With HSE06+D3(BJ), we obtain for cubic tripotassium bismuthide (K3Bi) (Fm-3m) (2 GPa) a theoretical band gap of 1.23 eV.